With r2SCAN+rVV10 with HSE06 band edges, we obtain for the nickel diantimonide (110)/calcium zirconate (001) interface (remark: this method failed a lab check: a barrier's change between two metals on one substrate) an n-SBH of 1.91 eV and a p-SBH of 3.72 eV.

With dielectric-dependent PBE0, we obtain for a 4H-SiC channel with an a-La<sub>0.5</sub>Sr<sub>0.5</sub>O<sub>0.76</sub>N<sub>0.33</sub> dielectric (remark: a learned potential made the glass) a computed insulator band gap of 2.31 eV.

Calculations on Ni<sub>3</sub>Ge(110)/Ba<sub>2</sub>ZrO<sub>4</sub>(001) with r2SCAN+rVV10 (remark: this method failed a lab check: work of separation) yield a work of separation per unit area of 1.58 J/m^2.

With r2SCAN+rVV10, we obtain for tungsten monoboride (001)/dysprosium(0001) a work of separation per unit area of 3.92 J/m^2, a minimum interfacial distance of 2.41 Å and a ΔΦ (WB relative to Dy) of 1.29 eV.

Calculations on argon(111)/Zr<sub>3</sub>GeO<sub>8</sub>(101), lattice match 3 with r2SCAN+rVV10 yield a work of separation per unit area of 0.233 J/m^2, a minimum interfacial distance of 3.07 Å and an interfacial dipole of -0.452 eV.

Calculations on Pna21 BiInO3(100) on Fd-3m Ge(110) with r2SCAN+rVV10 yield a work of separation per unit area of 1.49 J/m^2, a minimum interfacial distance of 1.85 Å and an interfacial dipole of -0.449 eV.

With r2SCAN+rVV10 with HSE06 band edges, we obtain for ML lead iodide contacted by gold(111) (remark: this method failed a lab check: a barrier's change between two contacts, against spectra) a p-SBH of 2.32 eV.

Calculations on tungsten diselenide/bismuth telluride bilayer with HSE06 with r2SCAN's spin-orbit shift yield a computed E<sub>g</sub>(WSe<sub>2</sub>) of 1.72 eV.

With r²SCAN, we obtain for amorphous Tm0.9Ti0.1O1.55 on GaN (remark: a learned potential made the glass) a density of the dielectric of 8.65 g cm⁻³ and an electronic contribution to the insulator's dielectric constant of 3.91.

With r2SCAN+rVV10, we obtain for titanium disilicide (021) [Cmcm]/magnesium oxide (100) a minimum interfacial distance of 1.82 Å and an interfacial dipole of 2.07 eV.

Calculations on F-43m ScNiSb(110) on Fddd InOF(101) with r2SCAN+rVV10 yield a work of separation per unit area of 2.09 J/m^2, a minimum interfacial distance of 1.97 Å and an interfacial dipole of -1.03 eV.

Calculations on barium orthostannate (001)/Bi<sub>2</sub>OS<sub>2</sub>(001) with r2SCAN+rVV10 yield a work of separation per unit area of 0.655 J/m^2, a minimum interfacial distance of 3.20 Å and an interfacial dipole of -1.65 eV.

Calculations on P63/mmc Tb(0001) on Fm-3m HfN(100) with r2SCAN+rVV10 yield a work of separation per unit area of 2.47 J/m^2, a minimum interfacial distance of 2.55 Å and a ΔΦ (Tb relative to HfN) of 1.13 eV.

Calculations on ML zirconium diselenide contacted by titanium diselenide with r2SCAN+rVV10 with HSE06 band edges (remark: this method failed a lab check: a barrier's change between two contacts, against spectra) yield an n-SBH of 0.520 eV and a p-SBH of 0.523 eV.

Calculations on silver(110)/CaIn<sub>2</sub>P<sub>2</sub>(10-10) with r2SCAN+rVV10 yield a minimum interfacial distance of 2.59 Å and an interfacial dipole of 0.667 eV.

Calculations on LSO(20-1)/tetragonal hafnium oxide (100) with r2SCAN+rVV10 yield a work of separation per unit area of 1.66 J/m^2, a minimum interfacial distance of 2.02 Å and an interfacial dipole of 0.276 eV.

Calculations on the technetium(0001)/niobium pentoxide (100) interface with r2SCAN+rVV10 with HSE06 band edges (remark: this method failed a lab check: a barrier's change between two metals on one substrate) yield an n-SBH of 0.263 eV and a p-SBH of 3.84 eV.

With dielectric-dependent PBE0, we obtain for a 4H-SiC channel with an a-Nd<sub>0.6</sub>Hf<sub>0.4</sub>O<sub>1.7</sub> dielectric (remark: a learned potential made the glass; 4f levels left out) a computed insulator band gap of 5.71 eV.

Calculations on ML antimony telluride contacted by niobium diselenide with r2SCAN+rVV10 with HSE06 band edges (remark: this method failed a lab check: a barrier's change between two contacts, against spectra) yield an n-SBH of 0.542 eV and a p-SBH of 0.192 eV.

Calculations on germanium(111) contacted by zirconium disilicide with r2SCAN with HSE06 band edges yield an n-SBH of 0.352 eV and a p-SBH of 0.301 eV.

With r2SCAN+rVV10 with HSE06 band edges, we obtain for indium nitride (10-10) on thulium nitride (100) (remark: 4f levels left out) a band offset VBM(InN) − VBM(TmN) of -0.601 eV and a band offset CBM(InN) − CBM(TmN) of -0.852 eV.

With r2SCAN+rVV10 with HSE06 band edges, we obtain for hexagonal molybdenum disulfide (0001) on gallium arsenide (110) a band offset VBM(MoS<sub>2</sub>) − VBM(GaAs) of -0.496 eV and a band offset CBM(MoS<sub>2</sub>) − CBM(GaAs) of -0.356 eV.

Calculations on δ-NbN(100)/cubic tantalum nitride (100) with r2SCAN+rVV10 yield a work of separation per unit area of 3.50 J/m^2, a minimum interfacial distance of 2.20 Å and a ΔΦ (NbN relative to TaN) of 0.133 eV.

Calculations on the Ti<sub>2</sub>GaC(0001)/molybdenum diselenide (0001) interface with r2SCAN+rVV10 with HSE06 band edges (remark: this method failed a lab check: a barrier's change between two metals on one substrate) yield an n-SBH of 0.600 eV and a p-SBH of 0.801 eV.

Calculations on CaGeN<sub>2</sub>(100) on calcium magnesium nitride (10-11) with r2SCAN+rVV10 with HSE06 band edges yield a band offset VBM(CaGeN<sub>2</sub>) − VBM(CaMg<sub>2</sub>N<sub>2</sub>) of -0.312 eV and a band offset CBM(CaGeN<sub>2</sub>) − CBM(CaMg<sub>2</sub>N<sub>2</sub>) of 0.391 eV.

Calculations on tetragonal molybdenum dioxide (100)/GST124(0001), lattice match 2 with r2SCAN+rVV10 (remark: this method failed a lab check: work of separation) yield a work of separation per unit area of 0.195 J/m^2.

With r2SCAN+rVV10, we obtain for lanthanum monoselenide (100)/titanium nitride (100), lattice match 2 a work of separation per unit area of 0.960 J/m^2, a minimum interfacial distance of 2.51 Å and a ΔΦ (LaSe relative to TiN) of -0.461 eV.

Calculations on NaMgAs(001) on zinc selenide (110) with r2SCAN+rVV10 with HSE06 band edges yield a band offset VBM(NaMgAs) − VBM(ZnSe) of 2.39 eV and a band offset CBM(NaMgAs) − CBM(ZnSe) of 1.81 eV.

With r2SCAN+rVV10 with HSE06 band edges, we obtain for Ba<sub>2</sub>ZrS<sub>4</sub>(001) on AlGaAs<sub>2</sub>(001) [zincblende (100)] a band offset VBM(Ba<sub>2</sub>ZrS<sub>4</sub>) − VBM(AlGaAs<sub>2</sub>) of -1.78 eV and a band offset CBM(Ba<sub>2</sub>ZrS<sub>4</sub>) − CBM(AlGaAs<sub>2</sub>) of -2.17 eV.

With r2SCAN+rVV10, we obtain for zinc selenide (110)/molybdenum diselenide (0001) a work of separation per unit area of 0.242 J/m^2, a minimum interfacial distance of 3.54 Å and an interfacial dipole of 0.0153 eV.

Calculations on BaTiO3/K0.5Ag0.5TaO3 on BaTiO3(001) with a dielectric-dependent hybrid + spin-orbit coupling yield a band offset VBM(BaTiO<sub>3</sub>) − VBM(K<sub>0.5</sub>Ag<sub>0.5</sub>TaO<sub>3</sub>) of 0.0707 eV, a computed E<sub>g</sub>(BaTiO<sub>3</sub>) of 3.19 eV and a computed E<sub>g</sub>(K<sub>0.5</sub>Ag<sub>0.5</sub>TaO<sub>3</sub>) of 3.58 eV.

With r2SCAN+rVV10 with HSE06 band edges, we obtain for P-3m1 SrZn2P2(0001) on P-6m2 InSe(0001) a band offset VBM(SrZn<sub>2</sub>P<sub>2</sub>) − VBM(InSe) of 1.18 eV and a band offset CBM(SrZn<sub>2</sub>P<sub>2</sub>) − CBM(InSe) of 1.52 eV.